DFT results

r²SCAN on HSE06 geometries predicts that Ti on Hf's site next to Y on Hf's site in HfO2 (space group Pca21) (charge 0, spin 1/2, about C1 symmetry, nucleus: Hf with 7 O at 2.04 to 2.22 Å, 3.19 Å from the atom with the most spin) (remark: a lower, rearranged state exists; the electron may be partly the host's own) has a Voronoi spin population of the atom of -0.004 electrons.